Calculated properties

vacant In site near the boundary between non-crystalline HfO2 and non-crystalline In2O3, a-In2O3 side of interface 1, d = 3.0 Å | r2SCAN (remark: one site in one model; shallow levels aren't counted; includes a wider rearrangement of the stack; a broken-symmetry spin state) | stable charge with the Fermi level at the VBM of amorphous In2O3: 3 e | stable charge with the Fermi level at the CBM of amorphous In2O3: -1 e